{"formula": "gaseous HfF(OH)3", "case": "name: fluorotrihydroxohafnium", "xc": "binary-encounter-Bethe (BEB) theory on Hartree-Fock orbitals with an ωB97M-V threshold", "remark": "not checked against measurements; Hartree-Fock's electronic state may differ from DFT's", "maximum total EI cross section [Å²]": 9.69, "electron ionization (EI) cross-section peak energy [eV]": 100}